Q: What does DFT-PBEsol give for AgGeNO (Pmmn)?
A: The enthalpy of formation is -0.26 eV per atom.

Q: What does TPSS give for CsRbK2CdAs2 (R3m, #160) (remark: doubtful: it includes the strain energy of another functional's geometry)?
A: The enthalpy of formation is -0.42 eV per atom.

Task: estimate the DFT-PBEsol result for Ba2Zn2AsSbF2 (P4mm, #99).
Answer: enthalpy of formation -1.85 eV per atom

Q: What does DFT-HSE06 give for CdZrZn2 (P4/mmm, #123)?
A: The enthalpy of formation is -0.16 eV per atom.

Task: estimate the DFT (LDA) result for BaS2 (I4/mcm, #140).
Answer: enthalpy of formation -1.71 eV per atom

Q: What does AM05 give for Mg3Cu3Ge (R-3m, #166)?
A: The enthalpy of formation is 0.07 eV per atom.

Q: What does TM give for Hf4ZrRh (P4/mmm)?
A: The enthalpy of formation is -0.28 eV per atom.

Task: estimate the DFT-HSE06 result for Zn4Hg2Se4TeS (Cm, #8).
Answer: enthalpy of formation -0.61 eV per atom

Task: estimate the DFT-PBEsol result for NiNbP2 (P63/mmc, #194).
Answer: enthalpy of formation -0.85 eV per atom

Q: What does SevenNet-0 (machine-learned potential) give for LiSnBi (R-3m)?
A: The enthalpy of formation is -0.19 eV per atom.

Task: estimate the BEEF-vdW result for La2Y2O (P4/mmm, #123).
Answer: enthalpy of formation -1.17 eV per atom

Q: What does PBEsol+D3(BJ) give for KCdP (P4/nmm)?
A: The enthalpy of formation is -0.38 eV per atom.

Q: What does r2SCAN-L give for antiperovskite La3AlC?
A: The enthalpy of formation is -0.32 eV per atom.

Task: estimate the optB88-vdW result for ordered AlP0.25As0.25Sb0.5 (R3m, #160) (remark: doubtful: it includes the strain energy of another functional's geometry).
Answer: enthalpy of formation -0.39 eV per atom

Task: estimate the DFT-r2SCAN result for LuInB2O6 (R-3, #148).
Answer: enthalpy of formation -2.83 eV per atom

Task: estimate the mBEEF result for ordered Hg0.5Zn0.5S0.75Te0.25 (P3m1, #156).
Answer: enthalpy of formation -0.41 eV per atom

Task: estimate the DFT-PBEsol result for BaSr3Hg4In4 (Pm).
Answer: enthalpy of formation -0.55 eV per atom

Task: estimate the WC result for ordered Ge0.2Si0.8 (C2/m, #12) (remark: doubtful: it includes the strain energy of another functional's geometry).
Answer: enthalpy of formation 0.01 eV per atom

Q: What does DFT (LDA) give for Hf3Pd3Cu2AuIn3 (Imm2, #44) (remark: doubtful: it includes the strain energy of another functional's geometry)?
A: The enthalpy of formation is -0.50 eV per atom.

Task: estimate the MS0 result for baddeleyite-type TaNO (remark: doubtful: it includes the strain energy of another functional's geometry).
Answer: enthalpy of formation -1.97 eV per atom

Q: What does DFT-r2SCAN give for InBiO4 (Cmcm, #63)?
A: The enthalpy of formation is -1.07 eV per atom.

Task: estimate the BEEF-vdW result for ordered In0.8Ga0.2P0.4Sb0.6 (R3m, #160).
Answer: enthalpy of formation -0.12 eV per atom

Q: What does BLYP give for InGa3BBi5 (R3m, #160)?
A: The enthalpy of formation is 0.18 eV per atom.

Task: estimate the r2SCAN-L result for Mg3Zn3GeO8 (C2/m, #12) (remark: doubtful: it includes the strain energy of another functional's geometry).
Answer: enthalpy of formation -2.12 eV per atom

Q: What does DFT-PBEsol give for K2InBiIBr5 (P1)?
A: The enthalpy of formation is -1.22 eV per atom.

Q: What does DFT (LDA) give for YGa4AlAs6 (P3m1, #156)?
A: The enthalpy of formation is -0.41 eV per atom.

Q: What does PET-OMat-S (machine-learned potential) give for TiNi2Al3 (P4/mmm, #123)?
A: The enthalpy of formation is -0.59 eV per atom.

Task: estimate the vdW-DF2 result for Ca3SbBrCl2 (P4/mmm, #123).
Answer: enthalpy of formation -2.15 eV per atom

Task: estimate the DFT-PBEsol result for Ba3PtAu2P3 (R32, #155).
Answer: enthalpy of formation -0.99 eV per atom

Q: What does rSCAN give for Pb3S2BrCl (Cm, #8)?
A: The enthalpy of formation is -0.93 eV per atom.

Task: estimate the DFT-r2SCAN result for Hf2Ir (I4/mcm).
Answer: enthalpy of formation -0.75 eV per atom

Q: What does DFT-HSE06 give for ordered Ag2SnSe1.5S0.5Te (P1, #1)?
A: The enthalpy of formation is -0.28 eV per atom.